Computed values

PBEsol predicts that GaIn2BAs4 (I-4) (ε_biax = +1% in the (100) plane) has a cell length c of 11.16 Å, a crystal density of 5.604 g cm⁻³, a mean distance to the closest neighbouring atom of 2.288 Å, a minimum distance from As to its nearest neighbors of 2.111 Å, a d_max from As to its first coordination shell of 2.113 Å and a strain perpendicular to the (100) plane of -0.958 %.